Computed values

PBE gives a (100)-oriented surface of orthorhombic ordered Zr0.5Ti0.5O2 (space group Pmma) (5.8 Å thick layer) (remark: doubtful: it includes the strain energy of another functional's geometry) a surface energy σ of 0.71 J/m². PBE+D4 predicts that a (11-20)-oriented surface of rhombohedral Cu2GaSr (space group R-3m) (4.2 Å thick layer) (remark: doubtful: it includes the strain energy of another functional's geometry) has a surface energy σ of 1.08 J/m². PBEsol predicts that a (100)-oriented surface of tetragonal Co2Cr (space group I4/mmm) (9.8 Å thick layer) (remark: doubtful) has a surface energy σ of 3.42 J/m². PBEsol predicts that a (001)-oriented surface of MnP-type NiSi (space group Pnma) (5.6 Å thick layer) (remark: doubtful: it includes the strain energy of another functional's geometry) has a surface energy σ of 2.11 J/m². r2SCAN gives the (110) surface of zinc-blende AlP (space group F-43m) (5.8 Å film) (remark: doubtful: it includes the strain energy of another functional's geometry) a surface energy σ of 1.11 J/m². EAM (force field) predicts that the (110) surface of PtAu (space group P4/mmm) (8.0 Å film) has a surface energy σ of 1.46 J/m². PBEsol gives the (010) surface of WMn (space group Cmm2) (6.4 Å film) a surface energy σ of 3.20 J/m². BLYP predicts that a (110)-oriented surface of tetragonal ordered Ga0.5Al0.5N (space group P4/mmm) (10.3 Å thick layer) (remark: doubtful: it includes the strain energy of another functional's geometry) has a surface energy σ of 0.51 J/m². PBE predicts that the (110) surface of zinc-blende BP (space group F-43m) (20.9 Å film) has a surface energy σ of 1.96 J/m². PET-OMat-S (machine-learned potential) gives a (001)-oriented surface of tetragonal AsFe2 (space group P4/nmm) (11.5 Å thick layer) a surface energy σ of 0.74 J/m². LDA gives a (010)-oriented surface of orthorhombic ordered RhSi0.5Ge0.5 (space group Pmc2_1) (12.9 Å thick layer) (remark: doubtful: it includes the strain energy of another functional's geometry) a surface energy σ of 2.56 J/m². PET-MAD-S 1.6 (machine-learned potential) gives a (010)-oriented surface of orthorhombic IrMoO5 (space group Amm2) (9.9 Å thick layer) a surface energy σ of 0.86 J/m².